bare Mo(110), reaction Mo-[C3H7Si]* + MoCl5 → Mo-MoCl4* + [C3H7Si]Cl at a full inhibitor layer of trichloro(propyl)silane (bound by Si(nPr)Cl3 → SiC3H7* + 3 Cl*; 2.0 per nm²), 1.54 nm² cell, gas at 10 Pa by transition-state theory on rev-vdW-DF2//r2SCAN+rVV10 (remark: not checked against measurements; a higher saddle may lie on the way; from a constrained structure, not a true saddle; its electronic state is in doubt; other bonds change too; with estimated vibrations) -> log10 of the reverse rate constant in s⁻¹ (400 °C) 5.6